First-principles data

Calculations on the band of the Si-O stretch of OH bonded to Si (mixed with the motion of the slab's own bonds; 4 modes per cell) at the reacting site before the step O-H* + SiMe3(NMe2) → O-SiMe2(NMe2)* + CH4 on amorphous SiO2 with 4.1 OH per nm² (1.5 nm² cell) with rev-vdW-DF2 (remark: one small patch, and a learned potential made the glass) yield a ⟨d⟩ of the stretching bonds of 1.633 angstrom.

Calculations on the band of the symmetric C-H stretch of CH2 bonded to C and Si (mixed with the C-H stretch of CH2 bonded to two C; one mode per cell) at the reacting site after the step Si-H* + Si(nPr)(OMe)3 → Si-Si(nPr)(OMe)2* + MeOH on H-terminated Si(100)-(2×1) (one H per dimer atom) (1.2 nm² cell) with r2SCAN+rVV10 (remark: the product may have lower forms) yield a ⟨d⟩ of the stretching bonds of 1.099 angstrom, a Cartesian IFC between the bonded atoms in the bond direction of 28.7 eV/Å² and a band composition (share of the assigned motion) of 73 %.

With DFT (PBEsol), we obtain for the band of the C-H stretch of CH3 bonded to N (the 2nd highest in wavenumber of 3 such; 3 modes per cell) at the reacting site after the step N-H* + SiMe2(NMe2)2 → N-SiMe(NMe2)2* + CH4 on β-Si3N4(0001) with 6.0 NH2 and 6.0 NH per nm² (1.5 nm² cell) (remark: the product may have lower forms) a ⟨d⟩ of the stretching bonds of 1.111 angstrom.